DFT results

formula & system & method & remark & E_B(Zn 2p3/2) (adsorbate-free surface E_vac = 0, calibrated to one experimental line) [eV] \\
\hline
wurtzite ZnO(10-10) fluorinated to 11.9 F/nm² & surface Zn atom (bonded to 2 F and 2 O, and to F of the adsorbate; 1.3 Å below the adsorbate-free surface's top heavy atom) beside reacted XeF2 (split into FXe (on O) and F (on Zn)), adsorption density 0.75 nm⁻² & r2SCAN ΔSCF on r2SCAN+rVV10 geometries & its lab check passed, but had no case like this; the surface is metastable, as it has a lower form; its calibration, in a metal, may not carry over; other products may be lower & 1028.58 \\